Task: estimate the RPA@r²SCAN result for CsK2P [Fm-3m].
Answer: energy of formation -0.30 eV per atom

Q: What does r2SCAN give for SnTi3CGe3 [P3m1]?
A: The energy of formation is 0.37 eV per atom.